Computed values

r²SCAN on HSE06 geometries run on hexagonal GaN, nickel in an interstitial position, charge +2, spin 1, about C3v symmetry, nucleus: N with 4 Ga at 2.01 to 2.06 Å and 1 Ni at 2.08 Å, 2.08 Å from the atom with the most spin, mean of 3 alike finished: quadrupole coupling eQVzz/h of ¹⁴N = 0.89 MHz, net spin on the atom (in its Voronoi cell) = 0.069 electrons
r²SCAN on HSE06 geometries run on beta-Si3N4 (P63/m), phosphorus at the nitrogen position, charge -1, spin 1/2, on the N site with 3 Si at a mean 1.74 Å, about C1 symmetry, nucleus: N with 3 Si at 1.70 to 1.75 Å, 1.75 Å from the atom with the most spin (remark: this charge is never the stable one; the sign means little, as η is near 1) finished: quadrupole coupling eQVzz/h of ¹⁴N = -1.34 MHz